Simulation summary

Formula; Space group; System; Functional; Bulk modulus [GPa]
ScMnB2 (scandium manganese boride); Pnma; spin-unpolarized; r²SCAN; 210
Sr4H4I3Br; Pmm2; -; r2SCAN+rVV10; 26
Cr3GeC; Cmcm; spin-unpolarized; r²SCAN; 225
Ag5Sn; R32; -; r²SCAN; 94
NaZr2N3 (sodium zirconium nitride); C2/m; -; r²SCAN; 175
intermetallic Li2Mg2In; R-3m; -; GGA-PBEsol; 35
NeIr4P12; Im-3; -; r²SCAN; 183
LiPd4InSi (lithium palladium indium silicide); P4/mmm; -; r²SCAN; 137